Computed values

We ran HSE06 on Si on Ga's site in zinc-blende GaAs (F-43m) (charge +1) and found that its Si–As distance to the 4 nearest As neighbors is 2.40 Å and its radial force constant kr between Si and each of its 4 nearest As neighbours is 6.6 eV/Å².

We ran scalar-relativistic LDA on an isolated B⁰–Os⁰ atom pair (lowest electronic state found, head-on collision, by centre-of-mass energy) (remark: not checked against measurements) and found that its r_min(E = 1000 eV) is 0.4179 Å and its r_min(E = 3000 eV) is 0.2736 Å.

We ran r²SCAN molecular dynamics on a struck Si lattice atom in Si (Fd-3m) (bonded to 4 Si, 144-atom cell at 0 K, kicked along [-1 0.19 0], 47° from pointing at a bonded neighbour, on a line that passes 1.5 Å from the Si atom 4.3 Å ahead, one trajectory after a recoil of 22.6 eV) and found that its PKA displacement magnitude Δr(t = 36.92 fs) is 3.51 Å, its PKA displacement magnitude Δr(t = 56.41 fs) is 3.85 Å and its PKA displacement magnitude Δr(t = 82.99 fs) is 3.79 Å.

We ran LAK on r²SCAN geometries on N-substituted Si3Ge (P-4m2, 4.17% of the Si sublattice, dopant concentration 1.5×10²¹ cm⁻³) (ordered alloy, periodic array of neutral dopants, site beside 4 Si, at the undoped r2SCAN lattice, site symmetry m, no spin-orbit coupling) (remark: not checked against measurements; another form is close in energy, and other methods may prefer it; other states lie between the host-like edges) and found that its calculated bandgap shift upon doping, measured between the host-like band edges is 0.061 eV.

We ran optB88-vdW//rev-vdW-DF2 on adsorbed CH3CH2CH2CH on Si–Ti-terminated C54-TiSi2(131) (lattice constants ordered a < b < c) (remark: the same calculation in rev-vdW-DF2 missed its lab check) and found that its energy of formation from CH4(g) and H2(g) is 1.82 eV.

We ran harmonic transition-state theory on rev-vdW-DF2 on the elementary step CCCCC* → CCCC* + C* on RuAl(100) with Al termination (remark: this method missed its lab check on barriers; a much lower path may exist) and found that its log₁₀ of the forward rate constant kf (s⁻¹) at 200 °C is -7.6, its log₁₀ of the forward rate constant kf (s⁻¹) at 300 °C is -3.9, its log₁₀ of the forward rate constant kf (s⁻¹) at 400 °C is -1.3 and its log10(k_rev/s⁻¹) at 300 °C, per site at unit coverages is 4.1.

When the gas-phase dissociative ionization e⁻ + CuCl(CO) → CuCl + CO⁺ + 2 e⁻ is calculated with B2GP-PLYP-D3(BJ)//ωB97X-D3(BJ) (remark: not checked against measurements), the thermochemical threshold at 0 K is 15.94 eV.

We ran RPBE//rev-vdW-DF2 on CH3CHCHCH2 adsorbed on the Ru (0001) facet (remark: the same calculation in rev-vdW-DF2 missed its lab check) and found that its energy of formation from CH4(g) and H2(g) is 3.79 eV.